Simulation summary

r2SCAN+rVV10 run on RbBeSbTe3 (space group P2_1/m) finished: size of the Be NMR quadrupolar coupling CQ = 0.131 MHz, highest NQR transition frequency for Be = 0.068 MHz, Vzz at the Sb nucleus = 3.49 ×10²¹ V/m², asymmetry parameter η of the Sb EFG tensor = 0.96, size of the Sb NMR quadrupolar coupling CQ = 45.8 MHz, highest NQR transition frequency for Sb = 12.2 MHz
r2SCAN run on ScIn2Ga (space group P4/mmm) finished: size of the In NMR quadrupolar coupling CQ = 187 MHz, highest NQR transition frequency for In = 31.0 MHz, Vzz at the Ga nucleus = 6.97 ×10²¹ V/m², asymmetry parameter η of the Ga EFG tensor = 0.00, size of the Ga NMR quadrupolar coupling CQ = 28.8 MHz, highest NQR transition frequency for Ga = 14.4 MHz
r2SCAN run on Pt5GeSb (space group P4/mmm) finished: size of the Sb NMR quadrupolar coupling CQ = 67.0 MHz, highest NQR transition frequency for Sb = 20.1 MHz
r2SCAN+rVV10 run on C12H14Cl2N2 (space group Pnnm) finished: size of the Cl NMR quadrupolar coupling CQ = 2.84 MHz, highest NQR transition frequency for Cl = 1.44 MHz
r2SCAN run on In2TiTa2S6 (space group C2/m) finished: size of the Ti NMR quadrupolar coupling CQ = 13.3 MHz, highest NQR transition frequency for Ti = 2.60 MHz, Vzz at the Ta nucleus = 8.86 ×10²¹ V/m², asymmetry parameter η of the Ta EFG tensor = 0.03, size of the Ta NMR quadrupolar coupling CQ = 679 MHz, highest NQR transition frequency for Ta = 146 MHz
r2SCAN+U+rVV10 run on CuMnI4 (space group I-4) finished: size of the Mn NMR quadrupolar coupling CQ = 6.12 MHz, highest NQR transition frequency for Mn = 1.84 MHz, Vzz at the I nucleus = -24.0 ×10²¹ V/m², asymmetry parameter η of the I EFG tensor = 0.93, size of the I NMR quadrupolar coupling CQ = 400 MHz, highest NQR transition frequency for I = 107 MHz
r2SCAN+U run on SrCaMnF6 (space group P312) finished: size of the Ca NMR quadrupolar coupling CQ = 0.976 MHz, highest NQR transition frequency for Ca = 0.209 MHz, Vzz at the Mn nucleus = 1.14 ×10²¹ V/m², asymmetry parameter η of the Mn EFG tensor = 0.00, size of the Mn NMR quadrupolar coupling CQ = 9.12 MHz, highest NQR transition frequency for Mn = 2.74 MHz
r2SCAN+rVV10 run on Rb2MnZrSe4 (space group Fddd) finished: size of the Mn NMR quadrupolar coupling CQ = 24.9 MHz, highest NQR transition frequency for Mn = 7.44 MHz, Vzz at the Zr nucleus = -4.13 ×10²¹ V/m², asymmetry parameter η of the Zr EFG tensor = 0.92, size of the Zr NMR quadrupolar coupling CQ = 17.6 MHz, highest NQR transition frequency for Zr = 4.70 MHz
r2SCAN run on ScTa2C3 (space group Immm) finished: size of the Ta NMR quadrupolar coupling CQ = 257 MHz, highest NQR transition frequency for Ta = 54.9 MHz
r2SCAN run on LiTa2Ru3 (space group P4/mmm) finished: size of the Ta NMR quadrupolar coupling CQ = 541 MHz, highest NQR transition frequency for Ta = 116 MHz
r2SCAN run on ScPdSn4 (space group I4/mcm) finished: size of the Pd NMR quadrupolar coupling CQ = 21.6 MHz, highest NQR transition frequency for Pd = 6.49 MHz, Vzz at the Sn nucleus = -8.84 ×10²¹ V/m², asymmetry parameter η of the Sn EFG tensor = 1
r2SCAN run on SrGeOSe2 (space group P2_12_12_1) finished: size of the Ge NMR quadrupolar coupling CQ = 28.7 MHz, highest NQR transition frequency for Ge = 4.50 MHz, Vzz at the O nucleus = 10.4 ×10²¹ V/m², asymmetry parameter η of the O EFG tensor = 0.68, size of the O NMR quadrupolar coupling CQ = 6.43 MHz, highest NQR transition frequency for O = 1.79 MHz
r2SCAN run on Ca2LuSe3 (space group P-3m1) finished: size of the Lu NMR quadrupolar coupling CQ = 5.70 MHz, highest NQR transition frequency for Lu = 1.22 MHz
r2SCAN run on CaScNpO6 (space group P-31c) finished: size of the Sc NMR quadrupolar coupling CQ = 13.7 MHz, highest NQR transition frequency for Sc = 2.93 MHz, Vzz at the Np nucleus = 33.4 ×10²¹ V/m², asymmetry parameter η of the Np EFG tensor = 0.00, Vzz at the O nucleus = 3.01 ×10²¹ V/m², asymmetry parameter η of the O EFG tensor = 0.14
r2SCAN run on Mn2Co2IrPtGa2 (space group P-4m2) finished: size of the Ga NMR quadrupolar coupling CQ = 6.43 MHz, highest NQR transition frequency for Ga = 3.63 MHz
r2SCAN run on CaLa2YCo (space group P4/mmm) finished: size of the Co NMR quadrupolar coupling CQ = 79.3 MHz, highest NQR transition frequency for Co = 17.0 MHz